{"formula": "Ag4GeCS6", "sg": "Cm", "xc": "PBE", "unit-cell edge length a [Å]": 7.005, "lattice constant b [Å]": 11.81, "lattice parameter c [Å]": 7.047, "density [g/cm3]": 4.042, "average nearest-neighbor distance [Å]": 2.134, "∠(a, c) of the conventional cell [deg]": 93.55}
{"formula": "TlAgLu2", "sg": "No. 225", "case": "Au_Ag, 25% Au substitution", "xc": "PBEsol", "unit-cell edge length a [Å]": 7.177, "avg. dopant–NN distance (8 neighbors) [Å]": 3.088, "relative change in volume per atom [%]": -0.284}
{"formula": "MoSiC2", "sg": "No. 156", "xc": "r2SCAN", "unit-cell edge length a [Å]": 3.117, "lattice parameter c [Å]": 10.99}
{"formula": "Sn2Sb2Te5", "sg": "No. 160", "case": "Mg_Sb (site 1 of 2), 12.5% Mg substitution", "xc": "r²SCAN+rVV10", "unit-cell edge length a [Å]": 4.312, "lattice parameter c [Å]": 54.81, "avg. dopant–NN distance (6 neighbors) [Å]": 2.986, "relative change in volume per atom [%]": -1.305}
{"formula": "Al2ScN3", "sg": "No. 164", "case": "S_N (next to 1 Al and 4 Sc), 1 out of 18", "xc": "PBE", "unit-cell edge length a [Å]": 3.552, "lattice parameter c [Å]": 12.86, "avg. dopant–NN distance (5 neighbors) [Å]": 2.357, "relative change in volume per atom [%]": 4.196}
{"formula": "ordered PbZr0.5Ti0.5O3", "sg": "No. 107", "case": "F_O (site 2 of 3), 8.33% F substitution", "xc": "r2SCAN", "unit-cell edge length a [Å]": 5.737, "lattice parameter c [Å]": 8.405, "avg. dopant–NN distance (2 neighbors) [Å]": 2.221, "relative change in volume per atom [%]": 1.978}
{"formula": "ordered Cd0.5Zn0.5Te", "sg": "No. 156", "case": "In_Cd, 25% In substitution", "xc": "r2SCAN", "unit-cell edge length a [Å]": 4.462, "lattice parameter c [Å]": 7.528, "avg. dopant–NN distance (4 neighbors) [Å]": 2.925, "relative change in volume per atom [%]": 1.856}
{"formula": "D023 hafnium trialuminide", "case": "Sc_Hf, 1 out of 10", "xc": "r2SCAN", "unit-cell edge length a [Å]": 3.979, "lattice parameter c [Å]": 17.07, "avg. dopant–NN distance (12 neighbors) [Å]": 2.887, "relative change in volume per atom [%]": 0.239}
{"formula": "IrRuBr6", "sg": "No. 162", "case": "I_Br, 1 out of 18", "xc": "PBE+D3(BJ)", "unit-cell edge length a [Å]": 6.516, "lattice parameter c [Å]": 5.872, "avg. dopant–NN distance (2 neighbors) [Å]": 2.648, "relative change in volume per atom [%]": 1.388}
{"formula": "SnSSe", "sg": "No. 156", "case": "P_S (site 2 of 3), 1 out of 12", "xc": "PBE+D3(BJ)", "unit-cell edge length a [Å]": 3.779, "lattice parameter c [Å]": 17.38, "avg. dopant–NN distance (3 neighbors) [Å]": 2.617, "relative change in volume per atom [%]": -1.545}
{"formula": "Ca2BaSb2", "sg": "No. 164", "xc": "LDA", "unit-cell edge length a [Å]": 5.092, "lattice parameter c [Å]": 8.139, "density [g/cm3]": 4.189, "average nearest-neighbor distance [Å]": 3.179, "minimum atomic pair distance r_min [Å]": 3.081}
{"formula": "GeSiO4", "sg": "C2221", "xc": "PBE", "unit-cell edge length a [Å]": 7.180, "lattice constant b [Å]": 7.189, "lattice parameter c [Å]": 7.113, "density [g/cm3]": 2.979, "average nearest-neighbor distance [Å]": 1.655, "minimum atomic pair distance r_min [Å]": 1.635}
{"formula": "ordered Cs0.5Rb0.5O3Cl", "sg": "No. 160", "xc": "PBE", "unit-cell edge length a [Å]": 6.238, "lattice parameter c [Å]": 18.68}
{"formula": "ZnGePAs", "sg": "No. 160", "xc": "PBEsol", "unit-cell edge length a [Å]": 3.919, "lattice parameter c [Å]": 19.10}
{"formula": "ordered Ga0.5Al0.5N", "sg": "No. 156", "case": "Zn_Ga, 1 out of 9", "xc": "PBE", "unit-cell edge length a [Å]": 3.170, "lattice parameter c [Å]": 5.172, "avg. dopant–NN distance (4 neighbors) [Å]": 2.023, "relative change in volume per atom [%]": 0.301}
{"formula": "Hg3Li", "sg": "No. 194", "case": "Cu_Li, biaxial ε_∥ = +1.2% on (0001), doping level 1/6", "xc": "PBEsol", "unit-cell edge length a [Å]": 6.318, "lattice parameter c [Å]": 4.648, "avg. dopant–NN distance (12 neighbors) [Å]": 3.034, "relative change in volume per atom [%]": -1.329}
{"formula": "VS2O8", "sg": "No. 146", "xc": "PBE", "unit-cell edge length a [Å]": 8.416, "lattice parameter c [Å]": 22.10}
{"formula": "In2GaSbAs2", "sg": "P3m1", "case": "Al substituting for Ga, 1 in 4", "xc": "PBE", "unit-cell edge length a [Å]": 4.378, "lattice parameter c [Å]": 10.71, "avg. dopant–NN distance (4 neighbors) [Å]": 2.635, "relative change in volume per atom [%]": -0.026}
{"formula": "SiC (silicon carbide)", "sg": "No. 156", "xc": "PBEsol", "unit-cell edge length a [Å]": 3.087, "lattice parameter c [Å]": 7.841, "density [g/cm3]": 3.088, "average nearest-neighbor distance [Å]": 1.797, "minimum atomic pair distance r_min [Å]": 1.604, "measured": "SiC (phase not stated): density 3.21 g/cm³ (pore-free)"}
{"formula": "thortveitite-type scandium disilicate", "case": "Sb_Si, 1 out of 6", "xc": "PBE", "unit-cell edge length a [Å]": 6.547, "lattice constant b [Å]": 8.754, "lattice parameter c [Å]": 4.803, "avg. dopant–NN distance (4 neighbors) [Å]": 1.979, "relative change in volume per atom [%]": 3.007}
{"formula": "ScInN2", "sg": "C2/m", "xc": "LDA", "unit-cell edge length a [Å]": 13.99, "lattice constant b [Å]": 3.223, "lattice parameter c [Å]": 6.352, "density [g/cm3]": 6.721, "average nearest-neighbor distance [Å]": 2.229, "∠(a, c) of the conventional cell [deg]": 103.6}
{"formula": "Ni5PtFeMn", "sg": "No. 25", "case": "Cu_Pt (next to 4 Mn, 6 Ni and 2 Pt), 1 out of 4", "xc": "PBE", "unit-cell edge length a [Å]": 3.625, "lattice constant b [Å]": 7.229, "lattice parameter c [Å]": 7.227, "avg. dopant–NN distance (12 neighbors) [Å]": 2.605, "relative change in volume per atom [%]": -1.057}
{"formula": "NbAgLi2S4", "sg": "No. 111", "case": "Br_S, 25% Br substitution", "xc": "PBEsol", "unit-cell edge length a [Å]": 6.234, "lattice parameter c [Å]": 5.666, "avg. dopant–NN distance (4 neighbors) [Å]": 2.804, "relative change in volume per atom [%]": 2.938}
{"formula": "rhombohedral boron nitride", "xc": "rev-vdW-DF2", "unit-cell edge length a [Å]": 2.511, "lattice parameter c [Å]": 9.713, "measured": "a = 2.504, c = 10.01 Å (rhombohedral, hexagonal axes)"}
{"formula": "anti-Ruddlesden-Popper Ca4P2O", "case": "N_O, 1 out of 5", "xc": "PBE", "unit-cell edge length a [Å]": 4.527, "lattice parameter c [Å]": 15.03, "avg. dopant–NN distance (4 neighbors) [Å]": 2.266, "relative change in volume per atom [%]": 0.615}
{"formula": "body-centered cubic tantalum", "xc": "PBE", "unit-cell edge length a [Å]": 3.321, "measured": "a = 3.303 Å (body-centered cubic, 293 K)"}
{"formula": "NiSbS (nickel antimony sulfide)", "sg": "No. 198", "xc": "r2SCAN", "unit-cell edge length a [Å]": 5.929, "measured": "a = 5.886 Å (ullmannite)"}
{"formula": "VSi3C4", "sg": "P3m1", "xc": "PBE", "unit-cell edge length a [Å]": 3.100, "lattice parameter c [Å]": 10.37}
{"formula": "A15 AlV3", "xc": "PBEsol", "unit-cell edge length a [Å]": 4.754, "measured": "a = 4.85 Å (A15)"}
{"formula": "Al5CuMoW", "sg": "No. 123", "xc": "PBE", "unit-cell edge length a [Å]": 3.779, "lattice parameter c [Å]": 8.291}
{"formula": "ordered Ge0.5SiSn0.5C", "sg": "No. 156", "case": "Al_Si (next to 4 C), 1 out of 8", "xc": "PBEsol", "unit-cell edge length a [Å]": 3.488, "lattice parameter c [Å]": 8.808, "avg. dopant–NN distance (4 neighbors) [Å]": 2.131, "relative change in volume per atom [%]": 0.992}
{"formula": "WNbS4", "sg": "No. 160", "case": "Fe_Nb, 1 out of 4", "xc": "PBE+D3(BJ)", "remark": "doubtful", "unit-cell edge length a [Å]": 3.190, "lattice parameter c [Å]": 35.53, "avg. dopant–NN distance (6 neighbors) [Å]": 2.319, "relative change in volume per atom [%]": -2.027}